Calculated properties

compound; space group; system; functional; volume per atom [Å³/atom]
TiSiC2; R3m; biaxial ε∥ = +2%, (0001) plane; rev-vdW-DF2; 12.1
W2Mo2S7Se; P3m1; biaxial ε∥ = +0.75%, (0001) plane; SCAN+rVV10; 18.6